Calculated properties

Crystal & Space group & System & Method & Result \\
\hline
L12 CrPt3(111) surface & - & 6.7 Å slab & DFT-PBEsol & electronic DOS in a window of about ±0.2 eV centered on the Fermi energy 1.588 states/eV per atom; spin polarisation near the Fermi level 46.51 %; maximum site-projected spin moment 2.975 μB \\
Ti2SnN & P63/mmc, #194 & - & HSE03 & electronic DOS in a window of about ±0.2 eV centered on the Fermi energy 0.599 states/eV per atom \\
MgPt2Ga(10-10) surface & P63/mmc, #194 & 11.0 Å slab & r2SCAN+SOC & electronic DOS in a window of about ±0.2 eV centered on the Fermi energy 0.384 states/eV per atom \\
TiTa2Ru4Al & - & (110)-oriented slab, about 9 Å thick, with silver in place of the outermost aluminum & DFT-HSE06 & electronic DOS in a window of about ±0.2 eV centered on the Fermi energy 0.477 states/eV per atom \\
LaVNiP2 & I-4m2 & - & optPBE-vdW & electronic DOS in a window of about ±0.2 eV centered on the Fermi energy 0.693 states/eV per atom; spin polarisation near the Fermi level 9.74 %; maximum site-projected spin moment 1.176 μB \\
V2Sn(100) surface & I4/mmm, #139 & 4.8 Å slab & DFT-PBEsol & electronic DOS in a window of about ±0.2 eV centered on the Fermi energy 1.106 states/eV per atom \\
scandium monogermanide & I41/amd, #141 & - & AM05 & electronic DOS in a window of about ±0.2 eV centered on the Fermi energy 0.705 states/eV per atom \\
TaNiGe(001) surface & Pnma, #62 & 14.2 Å slab & DFT-r2SCAN & electronic DOS in a window of about ±0.2 eV centered on the Fermi energy 0.711 states/eV per atom \\